Simulation summary

With harmonic transition-state theory on rev-vdW-DF2, we obtain for the reaction SiHCl3* → SiHCl2* + Cl* on Si-terminated MnP-type RhSi(011) (axes b < a < c) precovered with 7.6 Cl per nm² (lateral cell area: 1.58 nm²) (remark: this method missed its lab check on clean surfaces' barriers; the layer rearranges into a higher form than its reference, and a lower one may exist; may be too fast, as any rise to the separated fragments isn't counted) a log10 of the forward rate constant in s⁻¹ (200 °C) of -9.3, a log10 of the forward rate constant in s⁻¹ (300 °C) of -5.6, a log10 of the forward rate constant in s⁻¹ (400 °C) of -3.1 and a log10 of the reaction probability per collision from the gas (300 °C, if the layer doesn't block it) of -19.1.

Calculations on an Os dopant on a Hf site (Os$_\text{Hf}$) in monoclinic HfO$_{2}$ (P2$_{1}$/c, No. 14) (charge -1, spin 1/2, about C1 symmetry, nucleus: O with 1 Os at 2.01 Å and 2 Hf at 2.01 to 2.12 Å, 2.01 Å from the atom with the most spin) with DD-PBE0 on HSE06 geometries yield an isotropic ¹⁷O hyperfine coupling a of -1.90 MHz, an axial ¹⁷O hyperfine coupling b (A∥ = a + 2b) of -6.05 MHz, a quadrupole coupling eQVzz/h of ¹⁷O of -3.43 MHz and a net spin on the atom (in its Voronoi cell) of 0.041 electrons.

Calculations on the reaction MnH* + Cl* + H2(g) → MnH2* + HCl(g) at a top Mn atom (originally bonded to 5 Cl) on MnCl$_{2}$ (10$\bar{1}$4) surface (A = 1.58 nm² per surface cell) with rev-vdW-DF2//r²SCAN+rVV10 (remark: not checked against measurements; a state may be metastable) yield a reaction energy of the ligand's uptake of 1.89 eV.

Calculations on the reaction Rh(hfac)(CO)2* → Rh(CF3C(O)CC(CF3)O)(CO)2* + H* on Rh(111) precovered with 10.2 Si per nm² (1.57 nm² cell, hfac: hexafluoroacetylacetonate) with rev-vdW-DF2 (remark: this method missed its lab check on clean surfaces' barriers; the barrier may be too high, as the path starts above the reactants' lowest state; the surface itself rearranges; it binds differently on the clean surface) yield an energy of the transition state less that on the clean surface, both relative to the gas of -0.25 eV.

With LAK with a full core hole on r²SCAN geometries, we obtain for an O atom (of a hydroxyl; neighbours Ga at 1.85 Å (which has 4 O), In at 2.16 Å (5 O); H at 0.990 Å; 0.99 Å from the defect) at interstitial H (charge +1; as a hydroxyl; nearest metals Ga at 2.4 Å, Ga at 2.6 Å, In at 2.8 Å, Zn at 3.1 Å and In at 3.3 Å) in In-Ga-Zn oxide (amorphous, 1:1:2 metal atomic ratio) (1 eV broadening, energies calibrated against the measured ZnO peak) (remark: such values missed their lab check; a learned potential made the glass) an onset of the O K-edge absorption (where the cross-section reaches 0.25 Mb) of 533.67 eV, a centroid of the O K-edge absorption (over 528 to 548 eV) of 539.42 eV, a peak energy of the O K-edge absorption (1st of 2 peaks) of 535.2 eV and a peak energy of the O K-edge absorption (2nd of 2 peaks) of 539.0 eV.

With ωB97M-V/SMD//B3LYP-D4, we obtain for H$_{3}$O⁺-assisted hydrolysis of In(OH)$_{2}$(H$_{2}$O)–PH$_{2}$ (a cluster mimicking InP) at the In–P bond in water (1 M etchant, +4 explicit H2O, hydrolytic cleavage) (remark: this method missed its lab check; the metal has fewer neighbors than in many solids, so may react far more easily than its film; the metal may hold too few waters; ωB97M-V's barriers on metals are below measured ones) a gas-phase electronic part of the Gibbs energy barrier at 25 °C of 152.3 kJ/mol, a continuum solvation part of the Gibbs energy barrier at 25 °C of -46.5 kJ/mol, a zero-point part of the Gibbs energy barrier at 25 °C of -13.0 kJ/mol, a thermal enthalpy part of the Gibbs energy barrier at 25 °C of -2.5 kJ/mol and an entropic (-TΔS) part of the Gibbs energy barrier at 25 °C of 5.6 kJ/mol.

Calculations on a surface F atom (bonded to Al, and to Si of the adsorbate; 0.1 Å below the adsorbate-free surface's top heavy atom) beside intact adsorbed SiCl4 on F/AlN(0001) at θ = 0.75 F per surface Al (adsorbed at a surface density of 1.00 × 10¹⁴ per cm²) with r²SCAN ΔSCF on r²SCAN+rVV10 geometries (remark: its lab check passed, but had no case like this; the slab has an unscreened polarization field; the slab's own field lowers the top's lines by roughly 0.55 eV against the substrate's; at best metastable, as a reacted form is lower; a bond of the surface opens) yield a core-level F 1s binding energy (from the vacuum level of the adsorbate-free surface, calibrated to one measured line) of 694.69 eV.

Calculations on the second transition state in the aqueous cleavage of the Si-O bond of Si(OH)2F-OSi(OH)3 (a cluster model of SiO2) by acid hydrolysis with H3O⁺ (4 further explicit waters, etchant at 1 mol/L, associative path; at this point: H transfer) with B3LYP-D4/C-PCM yield a Si-O distance (bond to the leaving group) of 1.704 Å and a magnitude of the imaginary frequency of 169 cm-1.

Calculations on gaseous Si(tBu)Cl3 (name: (tert-butyl)trichlorosilane) with CCSD(T)//ωB97X-D3(BJ) (remark: not checked against measurements) yield a vertical ionization energy of 10.55 eV, an adiabatic ionization energy of 9.59 eV and an anion vertical detachment energy of 2.22 eV.

With r2SCAN, we obtain for titanium on the gallium sublattice at the Ga-core 30° Shockley partial dislocation in GaAs (F$\bar{4}$3m, No. 216) (Burgers vector 1/6⟨112⟩, line along ⟨110⟩, glide plane (111), core structure: glide set, with its core atoms paired along the line, one defect per 16.0 Å of line) (remark: this method missed its lab check in Si) a binding energy to the dislocation (positive if they attract, Fermi level 0.18 eV above the valence band) of 0.55 eV and a binding energy to the dislocation (positive if they attract, Fermi level 0.88 eV above the valence band) of 0.41 eV.

Calculations on ZrO$_{2}$ in the polar orthorhombic Pca2_1 phase ((101) film, +1% biaxial strain, homogeneous switching via Pbcm with O crossing the cation planes) with r²SCAN+rVV10 (remark: this method missed its lab check; real films switch at far lower fields) yield an intrinsic coercive field from the path's steepest slope (forward) of 15.0 MV/cm and an intrinsic coercive field from the path's steepest slope (backward) of 15.0 MV/cm.

Calculations on an In atom (bonded to 6 O; 3.12 Å from the defect) at an O vacancy holding two H (charge 0; as two H on metals; the missing O was bonded to 1 In and 2 Ga; nearest metals In at 1.9 Å, Ga at 2.0 Å, Ga at 2.5 Å, Ga at 3.2 Å and Ga at 3.6 Å) in In-Ga-Zn oxide (amorphous, 2:3:1 metal atomic ratio) with LAK on r²SCAN geometries (remark: such values missed their lab check, which had only other elements; a learned potential made the glass; includes a lasting rearrangement of the glass) yield a quadrupole coupling C_Q of ¹¹⁵In of -69 MHz.

With ωB97M-V/SMD//B3LYP-D4, we obtain for the transition state in the aqueous cleavage of the Ti-N bond of Ti(OOH)(OH)2-NHTi(OH)3 (a cluster model of titanium nitride in peroxide) by acid hydrolysis with H3O⁺ (3 further explicit waters, etchant at 1 mol/L, hydrolysis; at this point: Ti-N breaks) a Ti-N Wiberg bond order (bond to the leaving group) of 0.19.

With PBEsol on HSE06 geometries, we obtain for Mg on Si's site next to S on O's site in α-quartz SiO2 (P3221) (charge +1, spin 1/2, about C1 symmetry, nucleus: Mg with 4 O at 1.84 to 2.16 Å, part of the defect, 3.45 Å from the atom with the most spin) (remark: this charge is never the stable one; the isotropic part lacks core polarization) an isotropic ²⁵Mg hyperfine coupling a of 0.60 MHz and an axial ²⁵Mg hyperfine coupling b (A∥ = a + 2b) of -0.12 MHz.

Calculations on the reaction Cu(P(CH3)3)Cp(g) + 1/6 (CH3)3CNH2(g) → Cu(s) + CpH(g) + P(CH3)3(g) + 1/6 CH3CCH(g) + 1/6 HCN(g) with RPBE//rev-vdW-DF2 (remark: this method missed its lab check, putting depositions too far uphill) yield an electronic reaction energy of 0.44 eV, a reaction free energy with each gas at 1 bar (200 °C) of -0.44 eV, a reaction free energy with each gas at 1 bar (300 °C) of -0.60 eV and a reaction free energy with each gas at 1 bar (400 °C) of -0.76 eV.

With HSE06, we obtain for a Pd dopant on a Si site (Pd$_\text{Si}$) in beta-Si$_{3}$N$_{4}$ (P6$_{3}$/m, No. 176) (charge -3, spin 1/2, about C1 symmetry, nucleus: N with 3 Si at 1.72 to 1.80 Å, 3.03 Å from the atom with the most spin) a net p spin on the atom (in its PAW sphere) of 0.004 electrons.

With r2SCAN, we obtain for a Be dopant on a Si site (Be$_\text{Si}$) in Ti$_{3}$SiC$_{2}$ (P6$_{3}$/mmc, No. 194) a Bader charge of Be of -0.30 e, a magnetic moment of Be of 0 μB, a relaxation volume of -0.1 Å³, a shortest Be-Ti distance of 2.71 Å and a shortest Be-Si distance of 2.91 Å.

Calculations on SiH$_{2}$Cl$_{2}$ on IrSi(011) (axes b < a < c), Si termination, precovered with 7.6 Si per nm² (lateral cell area: 1.57 nm²) with RPBE//rev-vdW-DF2 (remark: the same calculation in rev-vdW-DF2 missed its lab check on clean surfaces) yield an adsorption energy (negative if bound) of 0.24 eV.

With r²SCAN+rVV10, we obtain for Ti-doped polar orthorhombic HfO$_{2}$ (Pca2₁) with Ti on 6.25% of cation sites ((001) film, ε$_{xx}$ = ε$_{yy}$ = 0%, single SQS cell (Hf$_{30}$Ti$_{2}$O$_{64}$), lowest unconstrained switching pathway found, 32 f.u. switched) a volume per cation site (at the transition state) of 32.89 Å³ and a theoretical band gap (at the transition state) of 3.40 eV.

With optB88-vdW//rev-vdW-DF2, we obtain for N$_{2}$H$_{4}$* → NH$_{2}$NH* + H* on EtCp-precovered Ir(111) (1.2 EtCp/nm²) (lateral cell area: 1.61 nm²) (remark: the same calculation in rev-vdW-DF2 missed its lab check on clean surfaces' barriers; the clean surface's cell may differ in width) an energy of the transition state less that on the clean surface, both relative to the gas of 0.33 eV.

With r2SCAN, we obtain for a Ga atom (neighbours O at 1.81, 1.82, 1.84 and 1.86 Å; nearest metal Ga at 3.12 Å) in amorphous Ga-Zn oxide (Ga:Zn = 2:1) (defect-free, quenched sample 8) (remark: not checked against measurements; a learned potential made the glass) an initial-state Ga 1s binding-energy shift (relative to its element's mean in the defect-free film) of -0.03 eV.

With PBEsol on HSE06 geometries, we obtain for the Y-Sc pair (Y$_\text{Hf}$–Sc$_\text{Hf}$) in ordered Hf$_{0.5}$Zr$_{0.5}$O$_{2}$ (Pc, No. 7) (polar orthorhombic phase, Hf and Zr in alternate (001) planes, charge -1, spin 1/2, about C1 symmetry, nucleus: Y with 7 O at 2.16 to 2.43 Å, part of the defect, 2.43 Å from the atom with the most spin) (remark: this charge is never the stable one) a net spin on the atom (in its Voronoi cell) of 0.004 electrons.

With r2SCAN, we obtain for the O-N pair (O$_\text{P}$–N$_\text{P}$) in InP (charge +1, Cs symmetry, local vibrational mode: the 4th highest of 6) (remark: the structure may be metastable in r2SCAN) an isotope shift of the harmonic wavenumber (¹⁸O in place of ¹⁶O at the defect's O) of -19.9 cm-1.

Calculations on an In atom (neighbours O at 2.08, 2.10, 2.16 and 2.20 Å; H at 1.88 Å; nearest metal In at 3.23 Å; 1.88 Å from the defect) at an O vacancy holding one H (charge +1; as H on metal; the missing O was bonded to 3 In; nearest metals In at 2.1 Å, In at 2.2 Å, In at 2.3 Å, In at 3.1 Å and In at 3.2 Å) in amorphous In$_{2}$O$_{3}$ (a-In$_{2}$O$_{3}$) with r²SCAN ΔSCF (remark: not checked against measurements; a learned potential made the glass; without the cell's charged background, about 0.2 eV higher per unit of positive charge) yield a core-level In 3d binding-energy shift (relative to its element's mean in the defect-free film) of 0.06 eV.

With optB88-vdW//rev-vdW-DF2, we obtain for the reaction SiCl3N(C(CH3)(NCH3))(CH3)* → SiCl2N(C(CH3)(NCH3))(CH3)* + Cl* on Ni/Si-terminated NiSi(010) (axes b < a < c) (remark: the same calculation in rev-vdW-DF2 missed its lab check; a lower, chelated state may have been missed; the saddle is mainly another motion than the bond's breaking) an activation barrier from the adsorbed reactant of 0.58 eV.

Calculations on a lattice In atom given an initial recoil energy in ordered In$_{0.5}$Ga$_{0.5}$As (CuAu-ordered zinc blende, PKA bonded to 4 As, 144-atom supercell, 0 K, recoil ≈3° off [$\bar{1}$$\bar{1}$$\bar{1}$], 67° from the nearest bond direction, impact parameter 2.1 Å to the As atom 4.3 Å ahead, single trajectory at E$_{PKA}$ = 9.09 eV) with r2SCAN (remark: not checked against measurements) yield an energy stored in the relaxed damage of 4.80 eV.

Calculations on an In atom (bonded to 6 O; to 5 O without the defect; 3.89 Å from the defect) at an O vacancy (charge +2; the missing O was bonded to 3 In and 1 Ga; nearest metals In at 2.3 Å, In at 2.3 Å, Ga at 2.5 Å, In at 2.9 Å and Ga at 3.6 Å) in amorphous oxide of In and Ga in the atomic ratio 1:2 with r2SCAN (remark: not checked against measurements; a learned potential made the glass; includes a lasting rearrangement of the glass; without the cell's charged background, about 0.2 eV higher per unit of positive charge; with the core hole its sign may differ) yield an initial-state In 1s binding-energy shift (relative to its element's mean in the defect-free film) of 0.22 eV and an initial-state In 1s binding-energy shift (relative to the same atom without the defect) of 0.16 eV.

Calculations on the recoil ejection of AlF from the surface of pristine Al(111) after an uptake of 7.3 F atoms nm⁻² (kick along the outward normal to the group AlF as a whole with ligands that it shared with its neighbours, which has 7 Al-Al and 1 F-Al bonds to the surface and whose Al lies 4.69 Å below the highest atom, 0.83 nm² cell at 0 K) with RPBE on r²SCAN geometries (remark: the same calculation in r2SCAN missed its lab check on differences between elements' cohesive energies) yield a frozen-atom removal energy (to take neutral AlF far away with every atom frozen) of 3.09 eV.

With PBEsol, we obtain for the junction between the nitrogen-terminated (111) face of rock-salt TaN and the (111) face of face-centered cubic aluminum (stacking from bottom to top, 13:16 coincidence cell, strain ≤ 0.4%, close-packed rows rotated by 14° from one crystal to the next) (remark: the same calculation in r2SCAN missed its lab check; an idealized interface; a layer is distorted or partly rebuilt; counted to the lower form of the bare face) a work of adhesion (between the lower TaN and the upper Al) of 1.76 J/m².

With r²SCAN on HSE06 geometries, we obtain for an Au dopant on a Si site (Au$_\text{Si}$) in zinc-blende SiC (3C polytype, charge 0, spin 3/2, about Td symmetry, nucleus: Au with 4 C at 2.12 to 2.13 Å, part of the defect and with the most spin) a net spin on the atom (in its Voronoi cell) of 0.570 electrons.

Calculations on the gas-phase dissociative electron attachment e⁻ + BMe2(hfac) → BMe(hfac)⁻ + CH3 (hfac: hexafluoroacetylacetonato) with r²SCAN-D4//ωB97X-D3(BJ) (remark: not checked against measurements) yield a thermochemical threshold energy at 0 K of -0.24 eV.

Calculations on Co(tmeda)Cl2 adsorbed on Si-terminated CoSi2(111) precovered with 6.1 Co per nm² (1.49 nm² cell, tmeda: tetramethylethylenediamine) with rev-vdW-DF2 (remark: an adsorbed state may be short-lived) yield a shortest bond from adsorbate Co to surface Si of 2.36 Å, a shortest bond from adsorbate Co to surface Co of 2.57 Å, a shortest bond from adsorbate Cl to surface Co of 2.23 Å, a shortest bond from adsorbate Cl to surface Si of 2.72 Å, a longest Co-N bond length within the adsorbate of 2.27 Å and a longest C-N bond length within the adsorbate of 1.48 Å.